The reaction O-H* + Ru(EtCp)(dmpd) → O-Ru(EtCp)* + Hdmpd (Ru(EtCp)(dmpd) = (2,4-dimethylpentadienyl)(ethylcyclopentadienyl)ruthenium) at a full inhibitor layer of bis(dimethylamino)dimethylsilane (bound by SiMe2(NMe2)2 + H* → SiC4H12N* + C2H7N; 0.7 per nm²) on methylated a-SiO2 (SiOCH model) with 2.8 Si-CH3 and 1.4 OH per nm² (1.45 nm² cell, gas at 10 Pa) was studied in transition-state theory on ωB97M-V//r2SCAN+rVV10 (remark: not checked against measurements; one patch of a glass that a learned potential made; the slab may have a lower form; with estimated vibrations), where its −kB d ln k_des/d(1/T) of the gaseous product at 250 °C equals 1.33 eV and its common logarithm of k_des in s⁻¹ for the volatile product at 250 °C equals 6.9.